{"compound": "Bi2O9Si3", "space_group": "No. 176", "system": "Sr_Bi, 1 out of 4", "method": "DFT-PBEsol", "net magnetic moment of the simulation cell (spin only) [Bohr magnetons]": 0.968, "largest local magnetic moment (spin contribution) [Bohr magnetons]": 0.138}
{"compound": "ferroelectric H2KO4P", "system": "Ge_P, 1 out of 4", "method": "DFT (LDA)", "net magnetic moment of the simulation cell (spin only) [Bohr magnetons]": 1, "largest local magnetic moment (spin contribution) [Bohr magnetons]": 0.267}